Simulation summary

- iron tin tantalum oxide (FeSn2TaO8) (Immm): r²SCAN (remark: not the ground state; doubtful) hole mass (harmonic mean over directions) 2.214 m_e